{"formula": "F2 on the fully Si–H terminated Si(111) surface", "case": "coverage 0.87 per nm², reacted: split into 2 × F (on Si), 1 F-F bond opened", "xc": "ωB97M-V//r2SCAN+rVV10", "remark": "not checked against measurements", "reactive adsorption energy from the gas (negative if exothermic) [eV]": -7.38}
{"formula": "MoOCl4/amorphous SiO2 adsorption system, dried surface with strained, exposed silicon and 1.4 free OH per nm²", "case": "coverage 0.69 per nm², reacted: its Mo on 1 O, its O on 1 Si, inserted into a surface bond, and in the surface 1 Si-O bond opened", "xc": "ωB97M-V//r2SCAN+rVV10", "remark": "the same calculation in r2SCAN+rVV10 missed its lab check; one small patch, and a learned potential made the glass; the surface is metastable, as it has a lower form; other products may be lower", "reactive adsorption energy from the gas (negative if exothermic) [eV]": -1.17}